Computed values

Formula  Case  Functional  Remark  Shortest adsorbate–surface Cl–Hf distance (Cl of the adsorbate, Hf of the surface) [Å]  Shortest adsorbate–surface Hf–O distance (Hf of the adsorbate, O of the surface) [Å]  Vertical distance of the precursor's Hf above the undisturbed layer's highest heavy atom [Å]  Adsorbate net charge from Bader analysis [e]
amorphous HfO₂ surface with an OH density of 6.7 nm⁻²  HfCl4 adsorbed on a full inhibitor layer of butylamine (bound by BuNH2 + OH* → C4H10N* + H2O; 4.2 per nm²), less one molecule per cell,, cell footprint 1.19 nm²  r²SCAN+rVV10  one patch of a glass that a learned potential made  3.07  2.08  -3.3  -0.17